Computed values

| Crystal | Symmetry | Theory | States at the Fermi level [per eV per atom] |
|---|---|---|---|
| hexagonal RhZn3 | P63/mmc | r2SCAN | 0.36 |
| orthorhombic Ta5Nb6Mo | Cmmm | r2SCAN | 1.24 |
| AgZr2Se4 | Fd-3m | r2SCAN+rVV10 | 0.56 |
| orthorhombic KCe2Se4 | Imma | r2SCAN+rVV10 | 1.52 |
| Sr2Ag3AuIn4 | P-4m2 | r2SCAN | 0.44 |
| orthorhombic La2Fe | Pnma | r2SCAN | 0.83 |
| monoclinic NiPdTe3 | Pm | r2SCAN | 0.48 |
| orthorhombic TiAu4Al | Cmmm | r2SCAN | 0.22 |
| monoclinic Y6CTe2 | P21/c | r2SCAN+rVV10 | 0.74 |
| orthorhombic YRh2Zn3 | Cmcm | r2SCAN | 0.44 |
| rhombohedral Zr3Ru4Al | R-3m | r2SCAN | 0.38 |
| Sc2Ni2Zn | C2/c | r2SCAN | 0.64 |